Computed values

compound	symmetry	functional	calculated largest energy gap near the Fermi level [eV]	calculated gap between the highest occupied and lowest unoccupied levels [eV]
Ga2SiTe	I-42d	DD-r2SCANH+SOC	1.313	1.313